crystal, case, theory, remark, density of atomic contacts across the interface between film-side O and electrode-side Ir [per nm²], minimum distance between O in the film and Ir in the electrode [Å], average O(film)–Ir(electrode) contact distance [Å], density of atomic contacts across the interface between film-side Hf and electrode-side Ir [per nm²], minimum distance between Hf in the film and Ir in the electrode [Å], average Hf(film)–Ir(electrode) contact distance [Å]
a shorted capacitor of polar (Pca21) Hf0.5Zr0.5O2 (111) between Ir(111) electrodes, "6 cation planes thick, ordered alloy, fcc Ir strained to fit the film, abrupt single-domain model, polarization counted from cubic fluorite, with 1 O added for each outermost cation at its top interface, polarized toward the top interface, at the interface that the polarization points toward", r2SCAN+rVV10, not checked against measurements, 15.5, 1.83, 1.96, 8.8, 3.52, 3.66